CH$_{3}$OH(ads) → CH$_{2}$OH(ads) + H(ads) on Mo(110) at a PhEt precoverage of 1.7 nm⁻², 1.75 nm² cell, PhEt: ethylbenzene
functional: RPBE//rev-vdW-DF2
remark: the search may have missed a lower arrangement of the layer
reverse activation barrier from the separately adsorbed products: 1.20 eV

amorphous In-Ga-Zn oxide (In:Ga:Zn = 3:1:1), 12 O atoms (those within 4 Å of the defect) at an O vacancy holding one H (charge -1; as H on metal; the missing O was bonded to 2 In and 1 Ga; nearest metals Ga at 1.9 Å, In at 2.2 Å, In at 2.5 Å, In at 3.5 Å and In at 3.7 Å)
functional: r²SCAN
remark: not checked against measurements; a learned potential made the glass; it may ionize in a larger cell; metals trap two of the electrons, and in HSE06 such forms are almost never as stable as charge +1; without the cell's charged background, about 0.2 eV higher per unit of positive charge
mean initial-state O 1s binding-energy shift (relative to the same atoms without the defect): -0.17 eV

a Ga vacancy with added 3 H near the interface of amorphous Al2O3 on amorphous InGaZnO4, 0.4 Å into the amorphous InGaZnO4 from interface 1
functional: HSE06
remark: one site in one model; includes a wider rearrangement of the stack; this method missed its lab check
transition level above valence band of amorphous InGaZnO4 (+4/0): 1.32 eV

the gas-phase ion-pair formation e⁻ + Si(OMe)3(OAc) → Si(OMe)3⁺ + OAc⁻ + e⁻
functional: r²SCAN-D4//ωB97X-D3(BJ)
remark: not checked against measurements
thermochemical threshold energy at 0 K: 8.26 eV

bare Ru(0001), reaction [C5H14NSi]* + HfCp(NMe2)3 → NMe2* + [C5H14NSi]Hf(C5H5)(NMe2)2* (HfCp(NMe2)3 = (cyclopentadienyl)tris(dimethylamido)hafnium) at a full inhibitor layer of (dimethylamino)trimethylsilane (bound by SiMe3(NMe2) → SiC5H14N* + ½ H2; 1.9 per nm²), 1.57 nm² cell, gas at 10 Pa
functional: transition-state theory on r²SCAN+rVV10
remark: not checked against measurements; from a constrained structure, not a true saddle; the final products' energy is unknown; with estimated vibrations
log10 of the net rate per site in s⁻¹, ignoring competing reactions (150 °C): -34.5
log10 of the net rate per site in s⁻¹, ignoring competing reactions (250 °C): -29.2
log10 of the net rate per site in s⁻¹, ignoring competing reactions (350 °C): -25.6

H substituting for O in a stack of amorphous SiO$_{2}$ sandwiched between TiN(001) electrodes, with 1.7 nm⁻² of excess O, 2.0 Å from the outermost electrode layer at interface 1, site with 2 Si + 1 Ti nearest neighbours, areal density 8.6×10¹³ cm⁻²
functional: LAK
remark: one site in one model; not checked against measurements
formation energy at the electrode's Fermi level (against H2 molecules and O2 molecules): 5.06 eV

gaseous WBr5, name: tungsten pentabromide
functional: binary-encounter-Bethe (BEB) theory on Hartree-Fock orbitals with an ωB97M-V threshold
remark: not checked against measurements; its ionization threshold is unsure; Hartree-Fock's electronic state may differ from DFT's
electron-impact ionization rate coefficient (Maxwellian electrons, kT = 2 eV): 7.5e-16 m³/s
electron-impact ionization rate coefficient (Maxwellian electrons, kT = 3 eV): 5.9e-15 m³/s
electron-impact ionization rate coefficient (Maxwellian electrons, kT = 5 eV): 3.7e-14 m³/s
electron-impact ionization rate coefficient (Maxwellian electrons, kT = 10 eV): 1.8e-13 m³/s

tantalum trialuminide (Al$_{3}$Ta) (space group I4/mmm, no. 139), (213) face, outer planes as cut: Al/Al/Ta/Al at depths of 0.0/0.4/0.7/1.1 Å, axes: 3.8 × 3.8 × 8.6 Å
functional: rev-vdW-DF2
remark: not checked against measurements
surface energy (at mid-range chemical potentials): 1.91 J/m2
surface energy (Al-poor limit): 1.95 J/m2
surface energy (Al-rich limit): 1.88 J/m2

α-cristobalite SiO2(101) with 4.9 single silanols per nm², etch step (*O)3Si(OH) + HF(g) + H2O(g) → (*O)2SiF(OH) + *OH + H2O(g) (HF breaking the Si-O back bond, with H2O as the proton's relay), 1.63 nm² cell
functional: RPBE//r²SCAN+rVV10
remark: not checked against measurements; a better way to the gas may need less
desorption energy of the gaseous product: 0.24 eV

perovskite-type BaZrO$_{3}$ in which calcium replaces 2 of the barium atoms in 8 formula units, one quasi-random cell, stress-free, space group Pmm2
functional: r²SCAN+rVV10
remark: not checked against measurements
largest displacement of O from its ideal site: 0.50 Å

monoclinic hafnium oxide, Bi$_{Hf}$
functional: HSE06
remark: a further charge may be stable; this method missed its lab check
highest stable charge: 1 e
lowest stable charge: -1 e

migration of atomic hydrogen out toward the Al-terminated (001) face of θ-phase CuAl$_{2}$, the most weakly bound atom of an adsorbed layer of 9.6 H atoms/nm² (7 per cell), with the others left on the surface, from its most stable site up to 2.15 Å deep to that on the surface, no tunneling
functional: RPBE + harmonic transition-state theory on rescaled rev-vdW-DF2 geometries and vibrations
remark: not checked against measurements; the saddle leads to a state with another adatom moved
log10 of the rate constant in s⁻¹ (200 °C): 10.1
log10 of the rate constant in s⁻¹ (300 °C): 10.7
log10 of the rate constant in s⁻¹ (400 °C): 11.1

amorphous phase of In-Ga-Zn-O with 2:1:3 cation stoichiometry, O atom (bonded to 1 In and 3 Zn; 2.98 Å from the defect) at an O vacancy holding one H (charge +1; as H on metal; the missing O was bonded to 2 In and 2 Zn; nearest metals In at 1.9 Å, Zn at 1.9 Å, In at 2.4 Å, Zn at 2.4 Å and Zn at 3.7 Å)
functional: r²SCAN
remark: not checked against measurements; a learned potential made the glass; without the cell's charged background, about 0.2 eV higher per unit of positive charge; with the core hole its sign may differ
initial-state O 1s binding-energy shift (relative to its element's mean in the defect-free film): -0.42 eV
initial-state O 1s binding-energy shift (relative to the same atom without the defect): -0.16 eV

Ir(111) slab with a p(2×2) array of O adatoms in threefold fcc positions (¼ monolayer), Cl atom (bonded to Ir of the surface) of reacted WCl6 (split into Cl5W (on Ir and O) and Cl (on Ir)), surface concentration Γ = 0.98 nm⁻²
functional: r²SCAN on r²SCAN+rVV10 geometries
remark: other products may be lower
Bader charge of Cl (ground state): -0.38 e
Bader charge of Cl (with the core hole, counting its charge): 0.07 e
adsorbate's gain of Bader electrons with the core hole (which overstates the charge transfer): 0.67

HfZrO4 (space group Pc), F on O's site next to Mg on Hf's site, an ordered alloy, in its lowest form at each charge
functional: HSE06
remark: not checked against measurements
relaxation volume (charge -1, Fermi level at the valence band top): 0.8 Å³
relaxation volume (charge -1, Fermi level at the conduction band bottom): -0.9 Å³
slope of the formation energy with tensile biaxial strain in the (001) plane (charge -1, Fermi level at the valence band top): 16 meV/%
slope of the formation energy with tensile strain under uniaxial stress along [100] (charge -1, Fermi level at the valence band top): 19 meV/%

amorphous InGaZnO$_{4}$ with a low mass density of 5.53 g cm⁻³, O atom (bonded to 1 In and 2 Ga; 2.45 Å from the defect) at an O vacancy (charge 0; the missing O was bonded to 2 Ga and 3 Zn; nearest metals Zn at 1.7 Å, Ga at 1.7 Å, Ga at 2.3 Å, Zn at 2.4 Å and Zn at 2.5 Å)
functional: r²SCAN
remark: not checked against measurements; a learned potential made the glass; with the core hole its sign may differ
initial-state O 1s binding-energy shift (relative to its element's mean in the defect-free film): 0.25 eV
initial-state O 1s binding-energy shift (relative to the same atom without the defect): 0.03 eV

adsorbed SiI$_{4}$ on silicon-terminated MoSi$_{2}$(10$\bar{1}$1) (hexagonal polymorph)
functional: rev-vdW-DF2
remark: this method missed its lab check on binding energies
harmonic free energy of adsorption at 10 Pa (200 °C): 0.59 eV
harmonic free energy of adsorption at 10 Pa (300 °C): 0.85 eV
harmonic free energy of adsorption at 10 Pa (400 °C): 1.11 eV

β-Si$_{3}$N$_{4}$ (10$\bar{1}$0) surface with NH$_{2}$ and NH densities of 4.5 and 4.5 nm⁻², respectively, reaction N-H* + HfCl4 → N-HfCl3* + HCl (first ligand exchange), lateral cell area of 1.32 nm²
functional: transition-state theory on rev-vdW-DF2//r²SCAN+rVV10
remark: r2SCAN+rVV10 missed its lab check on barriers; the products lie above the transition state
log10 of the rate constant of crossing the barrier in s⁻¹ (from the adsorbed state, 100 °C): 6.7
log10 of the rate constant of crossing the barrier in s⁻¹ (from the adsorbed state, 200 °C): 7.9
log10 of the rate constant of crossing the barrier in s⁻¹ (from the adsorbed state, 300 °C): 8.7
log10 of the rate constant of crossing the barrier in s⁻¹ (from the adsorbed state, 400 °C): 9.3

surface reaction CCHCHCCCHO(ads) + O(ads) → CCHCHCCCO(ads) + OH(ads) on Rh(211)
functional: harmonic transition-state theory on RPBE//rev-vdW-DF2
log10 of the forward rate constant in s⁻¹ (200 °C, per site at unit coverages): -1.0
log10 of the forward rate constant in s⁻¹ (300 °C, per site at unit coverages): 1.5
log10 of the forward rate constant in s⁻¹ (400 °C, per site at unit coverages): 3.2
log10 of the backward rate constant in s⁻¹ (300 °C, per site at unit coverages): 1.2

free-standing β-Ga$_{2}$O$_{3}$ (001) slab (C2/m phase) with 5 cation layers, indexed with a = 12.2 Å, b = 3.0 Å, c = 5.8 Å, no adsorbates
functional: PBEsol on r²SCAN+rVV10 geometries
remark: not checked against measurements
surface energy (mean of both faces): 1.41 J/m2
energy relative to the bulk β (C2/m) phase: 327.8 meV per cation
magnitude of the difference between its faces' vacuum levels: 0.12 eV

amorphous In-Zn oxide (In:Zn = 5:1), O atom (bonded to 3 In; 3.40 Å from the defect) at an O vacancy holding one H (charge -1; as H on metal; the missing O was bonded to 3 In; nearest metals In at 1.9 Å, In at 2.0 Å, In at 2.4 Å, In at 2.7 Å and Zn at 4.0 Å)
functional: HSE06 on r²SCAN geometries
remark: such values missed their lab check; a learned potential made the glass; the structure isn't a minimum in HSE06; it may ionize in a larger cell; metals trap two of the electrons, and in HSE06 such forms are almost never as stable as charge +1
quadrupole coupling C_Q of ¹⁷O: 6.50 MHz

gas-phase dissociation In(allyl)2⁺ → In(allyl) + allyl⁺
functional: ωB97M-V//ωB97X-D3(BJ)
remark: not checked against measurements; a structure keeps a stray imaginary mode
dissociation energy at 0 K: 2.34 eV

reaction of TiBr$_{4}$ with H$_{2}$O$_{2}$ to form Ti(OOH)Br$_{3}$ and HBr in the gas phase
functional: transition-state theory with Eckart tunneling on PBE0-D3(BJ)//ωB97X-D3(BJ)
remark: the same calculation in ωB97M-V missed its lab check on rates
log10 of the rate constant in cm³ molecule⁻¹ s⁻¹ (100 °C, high-pressure limit): -16.6
log10 of the rate constant in cm³ molecule⁻¹ s⁻¹ (200 °C, high-pressure limit): -16.1
log10 of the rate constant in cm³ molecule⁻¹ s⁻¹ (300 °C, high-pressure limit): -15.7
log10 of the rate constant in cm³ molecule⁻¹ s⁻¹ (400 °C, high-pressure limit): -15.4

adjacent V_W–H_ad pair in a free-standing 2H-WS$_{2}$ monolayer
functional: HSE06
remark: such values missed their lab check
transition level above valence band (-1/-2): 2.36 eV
transition level below conduction band (-1/-2): 0.00 eV
transition level relative to the vacuum level (-1/-2): -3.75 eV

hexagonal lanthanum oxide (space group P$\bar{3}$m1, no. 164), V$_{La}$–V$_{O}$ complex, charge -2, spin 1/2, on the O site with 4 La at a mean 2.39 Å, about Cs symmetry, nucleus: La with 7 O at 2.36 to 2.75 Å, 5.51 Å from the atom with the most spin
functional: HSE06
remark: the isotropic part lacks core polarization
principal ¹³⁹La hyperfine value (smallest in size): 10.6 MHz
principal ¹³⁹La hyperfine value (middle in size): 10.8 MHz
principal ¹³⁹La hyperfine value (largest in size): 11.9 MHz

clean (001) surface of silicon with 2×1 periodicity, reaction PH3(g) → PH2* + H* (dissociative adsorption; PH2 goes to the Si atom and H to the C atom) at the two atoms of one dimer (bare Si and bare C), lateral cell area of 2.36 nm²
functional: RPBE//r²SCAN+rVV10
remark: not checked against measurements
reaction energy (from the separated reactants to the product): -1.91 eV

OH/H-terminated Si(100)-(2×1) (one of each per dimer, all OH on the same side of the dimer row), Al atom (bonded to 3 C, and to O of the surface) of intact adsorbed AlEt3, surface concentration Γ = 0.85 nm⁻²
functional: HSE06 ΔSCF on r²SCAN+rVV10 geometries
remark: its lab check passed, but had no case like this; its calibration, in a metal, may not carry over
core-level Al 2p3/2 binding energy (from the vacuum level of the adsorbate-free surface, calibrated to one measured line): 76.45 eV

gaseous GaF3(thf), name: trifluoro(tetrahydrofuran)gallium
functional: ωB97M-V//ωB97X-D3(BJ)
change in the cation's energy on relaxing from the neutral's geometry (the cation is in loosely held pieces): -1.21 eV

gallium nitride (GaN), B$_{Ga}$–F$_{i}$ complex, net charge -1 e
functional: r²SCAN
remark: such values missed their lab check
initial-state N 1s binding-energy shift from the perfect crystal (one atom 1.7 Å from the defect's centre): -2.06 eV
initial-state N 1s binding-energy shift from the perfect crystal (mean over 3 atoms 2.7 Å from the defect's centre): -0.23 eV
initial-state N 1s binding-energy shift from the perfect crystal (mean over 3 atoms 3.9 Å from the defect's centre): -1.12 eV

beryllium-doped HfO$_{2}$ in the polar Pca2_1 phase, Be on 3.12% of cation sites with compensating V_O on 1.56% of O sites, zero stress, single Hf$_{31}$BeO$_{63}$ SQS cell, homogeneous polarization switching with polar and spacer layers interchanged
functional: PBEsol
remark: not checked against measurements
energy of the reversed state relative to the start, with the dopants left in place: -3.5 meV per formula unit
spontaneous polarization (half the charge switched along c): 47.9 μC/cm²

monoclinic (P21/c) HfO2 with Ce on 6.25% of the cation sites, clamped to the polar phase's (111) plane at +3% biaxial strain, in its own lowest orientation, one quasi-random Hf30Ce2O64 cell
functional: r²SCAN+rVV10
mean Bader charge of Ce: 2.41 e
mean Bader charge of Hf: 2.72 e
mean Bader charge of O: -1.35 e

D023 ZrAl3 (space group I4/mmm)
functional: RPBE//rev-vdW-DF2
remark: not checked against measurements
harmonic free energy of formation at 200 °C: -0.449 eV/atom
harmonic free energy of formation at 300 °C: -0.443 eV/atom
harmonic free energy of formation at 400 °C: -0.436 eV/atom